Computed values

Within r2SCAN+rVV10, Me3SiCl on pristine TiC(100) (molecular adsorbate, areal density 0.82 nm⁻²) (remark: at best metastable, as a reacted form is lower in r2SCAN+rVV10) is found to have a shortest interfacial Cl-Ti bond, adsorbate Cl to substrate Ti of 2.83 angstrom and a largest change in silicon-chlorine bond length on adsorption of 0.027 angstrom.